| formula | symmetry | theory | result |
|---|---|---|---|
| Na2ZrBr6 (sodium zirconium bromide) | R-3 | r2SCAN+rVV10 shifted to the HSE06 gap | refractive index at long wavelengths 1.91; electronic permittivity 3.66; refractive index at 589 nm 1.99; birefringence at long wavelengths 0.003; birefringence at 589 nm 0.008; Abbe number 16 |
| C14H10Br2Cu2N4 | C2/c | r2SCAN+rVV10 shifted to the HSE06 gap | refractive index at long wavelengths 2.06; electronic permittivity 4.25; refractive index at 589 nm 1.77; birefringence at long wavelengths 0.596; birefringence at 589 nm 0.731; onset of direct absorption at 1 per μm 1.71 eV |
| IrSbTe | P2_1/c | r2SCAN shifted to the HSE06 gap | refractive index at long wavelengths 3.99; electronic permittivity 15.9; refractive index at 589 nm 5.11; birefringence at long wavelengths 0.180; birefringence at 589 nm 0.330; onset of direct absorption at 1 per μm 1.58 eV |
| SrTiGeO5 | P2_1/c | r2SCAN shifted to the HSE06 gap | refractive index at long wavelengths 1.97; electronic permittivity 3.87; refractive index at 589 nm 2.02; birefringence at long wavelengths 0.150; birefringence at 589 nm 0.171; Abbe number 27 |